Calculated properties

At the HSE06 level, the (001) surface plane of CoHfSi₂ [Cmcm, no. 63] (5.8 Å film) shows an electron work function of 4.53 eV.